First-principles data

When an O atom (bonded to 1 In and 2 Zn at 1.91 to 2.03 Å) in amorphous InGaZnO₄ cooled from the melt at 270 K/ps (quenched structure 3, no defects) is calculated with HSE06 on r2SCAN geometries (remark: such values missed their lab check; a learned potential made the glass), the oxygen-17 quadrupolar coupling C_Q is 4.90 MHz.